Computed values

formula, symmetry, method, magnetic moment [Bohr magnetons per atom]
monoclinic AgNa4O6Te, C2/c, r2SCAN meta-GGA, 0.1
orthorhombic Co3Gd2Si5, Ibam, r2SCAN meta-GGA, 0.0
Mn(SeO4)2, C2/m, r2SCAN+rVV10, 0.0
trigonal Al2C2Yb, P-3m1, r2SCAN meta-GGA, 0.0
tetragonal TiZn4Zr5, P4/mmm, r2SCAN meta-GGA, 0.0
Ti6MoAl5, Cmmm, r2SCAN meta-GGA, 0.1
cubic Ni4RhTi, F-43m, r2SCAN meta-GGA, 0.3
tetragonal B2Co5Sc2Ta, P4/mbm, r2SCAN meta-GGA, 0.1
rhombohedral CoGa4Rh2, R-3m, r2SCAN meta-GGA, 0.0
cubic CrH6K2Na, Fm-3m, r2SCAN meta-GGA, 0.0
monoclinic PbPuRb2Se4, P2/m, r2SCAN+rVV10, 0.0
EuPt2Si2, P4/nmm, r2SCAN meta-GGA, 0.0
monoclinic Cr2LiNa3S6, C2/m, r2SCAN meta-GGA, 0.3
Li4FeVTe2O12, P1, r2SCAN+U, 0.0
Mg2TaCo5B2, P4/mbm, r2SCAN meta-GGA, 0.0
Ba2YCu2F11, P32, r2SCAN+U, 0.0